Calculated properties

| formula | space group | functional | result |
|---|---|---|---|
| Cs₂PbCl₄ | I4/mmm, #139 | r2SCAN+rVV10 | band centre from the valence band top (filled shells, Cl 3p) -2.44 eV |
| UTiCl₆ | C2/m, #12 | r2SCAN+U+rVV10 shifted to the HSE06 gap | refractive index at 589 nm (at 53° from c) 0.80; refractive index at 589 nm (along b) 1.88; refractive index at 589 nm (at 35° from a) 2.10 |
| CaPd6Al4 | P-6m2 | r2SCAN | absorption of a small sphere in water (400 to 700 nm) 21 μm²/μm³; absorption of a small sphere in water (700 to 1350 nm) 5.4 μm²/μm³ |
| InSbS₃ | C2/m, #12 | r2SCAN+rVV10 shifted to the HSE06 gap | refractive index at long wavelengths 2.98; electronic permittivity 8.90; refractive index at 589 nm 3.53; birefringence at long wavelengths 0.324; birefringence at 589 nm 0.716; onset of direct absorption at 1 per μm 1.99 eV |
| Na₂Ag₂PuTe₄ | C2/m, #12 | r2SCAN+rVV10 | volume 28.2 Å³/atom |
| LaTiPt₂Cu | I-4m2, #119 | r2SCAN | colour CIELAB (L*) 76; colour CIELAB (a*) -1; colour CIELAB (b*) -1; colour CIELAB (C*) 1 |
| BiCuPdS₃ | P2₁2₁2₁, #19 | r2SCAN | bulk modulus 60 GPa |
| C₂H₁₂FFeN₆O₈S₂ | C2/c, #15 | r2SCAN+rVV10 | energy above hull 30 meV/atom; cohesive energy 4.24 eV/atom; density 2.15 g/cm³ |
| YSeF | Cmcm | r2SCAN | nearest neighbours (Y–F) 2.28 Å; nearest neighbours (Y–Se) 2.81 Å |
| In₂S₃ | Imm2, #44 | r2SCAN+rVV10 | elastic constant (C11) 78.2 GPa; elastic constant (C12) 8.1 GPa; elastic constant (C13) 21.2 GPa; elastic constant (C22) 53.0 GPa; elastic constant (C23) 25.2 GPa; elastic constant (C33) 33.5 GPa |
| LaYZn2In2 | P-3m1 | r2SCAN | bulk modulus 65 GPa |
| AlCrF6 | Fm-3m | HSE06 | theoretical band gap 5.43 eV |